Simulation summary

ScF3(100) at its fivefold site, ligand transfer F* + Al(C2H5)3 → C2H5* + AlF(C2H5)2, which hands C2H5 to a top Sc atom (originally bonded to 5 F), 1.62 nm² cell by HSE06-D3(BJ)//r2SCAN+rVV10 (remark: not checked against measurements) -> adsorption energy before reaction (negative if bound) -2.09 eV, reaction energy (from the separated reactants to the adsorbed products, before desorption) -0.95 eV, reaction energy (from the separated reactants to the separated products, in the surface's lowest form found) 0.76 eV
3C-SiC (F-43m), Pb on C's site, charge +3, 3 unpaired electrons, no free-carrier scattering, 1e20 defects/cm³ by PBEsol (partly with r2SCAN force constants) + T-matrix and Boltzmann transport (remark: the same calculation in r2SCAN missed its lab check on dopants that give free carriers; leaves out scattering by the defect's spin or reorientation; from a small supercell, whose images affect the defect strongly) -> mean phonon-defect scattering rate from the mass change alone (2 THz) 6.8 ns⁻¹, mean phonon-defect scattering rate from the mass change alone (3 THz) 130 ns⁻¹, mean phonon-defect scattering rate from the mass change alone (4 THz) 790 ns⁻¹, mean phonon-defect scattering rate from the mass change alone (6 THz) 100 ns⁻¹, mean phonon-defect scattering rate from the mass change alone (8 THz) 64 ns⁻¹, mean phonon-defect scattering rate from the mass change alone (12 THz) 95 ns⁻¹
clean Al(111), B atom (in B2H5; bonded to 4 H and B) of the adsorbed product of the step B2H6 → H* + B2H5* (B2H6 dissociates at its B-H bond), surface coverage 0.91 nm⁻² by r2SCAN ΔSCF on r2SCAN+rVV10 geometries (remark: not checked against measurements; the product may have lower forms) -> core-level B 1s binding-energy shift (relative to B bonded to 4 H and B in gaseous B2H6, after adding the adsorbate-free surface's work function) -3.22 eV, initial-state part of the B 1s shift (relative to B bonded to 4 H and B in gaseous B2H6, after adding the adsorbate-free surface's work function) -0.13 eV, final-state (screening) part of the B 1s shift (relative to B bonded to 4 H and B in gaseous B2H6, after adding the adsorbate-free surface's work function) -3.09 eV
amorphous InGaZnO4 with 6.9 OH per nm², surface O atom (bonded to Ga, and to Mo of the adsorbate; 1.3 Å below the adsorbate-free surface's top heavy atom; one of 2 alike) beside the adsorbed product of the step O-H* + O-MoF5* → (O)2MoF4* + HF (earlier: MoF6 binds at O-H and loses F as HF), coverage 0.86 per nm² by r2SCAN ΔSCF on r2SCAN+rVV10 geometries (remark: its lab check passed, but had no case like this; one small patch, and a learned potential made the glass; the surface is metastable, as it has a lower form; the product may have lower forms; less sure, as electrons probably drifted into a level that the hole pulls down) -> core-level O 1s binding energy (from the vacuum level of the adsorbate-free surface, calibrated to one measured line) 536.37 eV, core-level O 1s binding-energy shift (relative to the substrate's own line) 1.82 eV, final-state (screening) part of the O 1s shift (relative to the substrate's own line) 0.15 eV
clean monoclinic HfO2(001) surface, surface Hf atom (bonded to 5 O, and to F of the adsorbate; 0.9 Å below the adsorbate-free surface's top heavy atom) beside intact adsorbed NF3, surface coverage 0.95 nm⁻² by r2SCAN ΔSCF on r2SCAN+rVV10 geometries (remark: its lab check passed, but had no case like this; the surface is metastable, as it has a lower form; its calibration, in a metal, may not carry over; at best metastable, as a reacted form is lower; less sure for a transition metal in a compound) -> core-level Hf 4f7/2 binding energy (from the vacuum level of the adsorbate-free surface, calibrated to one measured line) 22.23 eV
α-quartz SiO2(0001) with 9.7 geminal silanols per nm², after adding 5.6 HCl per nm², one impact of a neutral 25 eV Ar atom, incident along the normal, aimed at a point 0.1 Å from the highest Si atom, on a line that passes 1.22 Å from Cl 0.6 Å above the top and 0.10 Å from Si 1.1 Å below the top, slab at 0 K by r2SCAN molecular dynamics (remark: not checked against measurements; the total energy wasn't well conserved; one trajectory, not a mean) -> kinetic energy of the reflected Ar 0.59 eV, share of its energy that the reflected Ar keeps 2.4 %
TiO2(001) (anatase, hydroxylated, terminal OH at 4.7 nm⁻²), surface Ti atom (bonded to 5 O, and to I of the adsorbate; 1.5 Å below the adsorbate-free surface's top heavy atom) beside reacted SiH2I2 (split into H2ISi (on O) and I (on Ti)), surface coverage 0.78 nm⁻² by HSE06 ΔSCF on r2SCAN+rVV10 geometries (remark: its lab check passed, but had no case like this; the real surface's full reconstruction is left out; other products may be lower; less sure for a transition metal in a compound) -> core-level Ti 2p3/2 binding-energy shift (relative to the substrate's own line) -0.55 eV
bare AlN(10-10) surface, surface N atom (bonded to 4 Al; 0.1 Å below the adsorbate-free surface's top heavy atom) beside intact adsorbed Mo(CO)6, surface coverage 1.08 nm⁻² by r2SCAN ΔSCF on r2SCAN+rVV10 geometries (remark: its lab check passed, but had no case like this; a bond of the surface opens) -> core-level N 1s binding energy (from the vacuum level of the adsorbate-free surface, calibrated to one measured line) 401.07 eV, core-level N 1s binding-energy shift (relative to the substrate's own line) -0.04 eV, initial-state part of the N 1s shift (relative to the substrate's own line) -0.14 eV, final-state (screening) part of the N 1s shift (relative to the substrate's own line) 0.10 eV
Cl-doped Σ17(530)[001] symmetric tilt grain boundary in bcc W, dopant on W site, 1.14 dopant atoms/nm² by r2SCAN + Landauer transport (remark: this method missed its lab check on pure metals' clean boundaries; may not be converged) -> specific resistance added to the clean boundary's -0.060 fΩ m², specific resistance 1.49 fΩ m², mean electron reflection probability 55.5 %, Landauer conductance per area 0.3732 ×10¹⁵ S/m²
SiH3CH3* → SiH2CH3* + H* step on Si-terminated CoSi2(111) at an acetylacetonate (acac) precoverage of 3.4 nm⁻², 1.49 nm² cell, acac: acetylacetonate by rev-vdW-DF2 (remark: this method missed its lab check on clean surfaces' barriers; the layer has a lower arrangement that the search missed; the clean surface's cell may differ in width) -> energy of the transition state less that on the clean surface, both relative to the gas 0.75 eV
In-Ga-Zn oxide (amorphous, 1:4:1 metal atomic ratio), In atom (with a share of the trapped electrons; neighbours O at 2.25, 2.26, 2.28 and 2.28 Å; nearest metal Ga at 2.93 Å; 4.62 Å from the defect) at interstitial H (charge -1; as a hydroxyl; nearest metals Ga at 2.4 Å, In at 2.7 Å, Ga at 3.0 Å, Ga at 3.3 Å and Ga at 3.4 Å) by HSE06 on r2SCAN geometries (remark: such values missed their lab check, which had only other elements; a learned potential made the glass; metals trap two of the electrons, and in HSE06 such forms are almost never as stable as charge +1; includes a lasting rearrangement of the glass; the sign means little, as η is near 1) -> quadrupole coupling C_Q of ¹¹⁵In -189 MHz, field-gradient asymmetry η 0.97
ZrAl (Cmcm), interstitial O next to a vacancy of Zr by DFT (r2SCAN) (remark: only metastable, as the same atoms are lower as a pair) -> relaxation volume (192-site supercell) -4.7 Å³, distance from the defect atom to the nearest Al atom 1.99 Å, distance from the O defect atom to the center of the vacant site 2.21 Å
In-Ga-Zn oxide (amorphous, 1:2:1 metal atomic ratio), O atom (bonded to 2 Ga and 1 Zn; 3.21 Å from the defect) at an O vacancy holding two H (charge +2; as one H on metal and a hydroxyl; the missing O was bonded to 2 Ga and 1 Zn; nearest metals Ga at 1.6 Å, Zn at 2.7 Å, Ga at 2.8 Å, Ga at 2.8 Å and Ga at 3.1 Å) by DFT (r2SCAN) (remark: such values missed their lab check; a learned potential made the glass) -> quadrupole coupling C_Q of ¹⁷O 5.67 MHz, field-gradient asymmetry η 0.52
interstitial H in amorphous In-Ga-O with an In/Ga atomic ratio of 2/1, site-averaged (n = 3), hydroxyl O bound to 1 In and 1 Ga by hybrid DFT (HSE06) (remark: a learned potential made the glass; not checked against measurements) -> lowest single-hop barrier (charge +1, the proton moves to another O) 0.68 eV
N(CH3)2 adsorbed on Co/Si-terminated CoSi(100) precovered with 12.8 Si per nm², 1.17 nm² cell by rev-vdW-DF2 (remark: this method missed its lab check on clean surfaces) -> formation energy (against CH4(g), NH3(g) and H2(g)) 0.83 eV, change in adsorption energy from the clean surface (positive if weaker) 0.08 eV
AlCl2 on Al/Ru-terminated RuAl(110) by rev-vdW-DF2 -> shortest bond from adsorbate Al to surface Ru 2.42 Å, shortest bond from adsorbate Al to surface Al 2.86 Å, shortest bond from adsorbate Cl to surface Ru 2.56 Å, longest Al-Cl bond length within the adsorbate 2.24 Å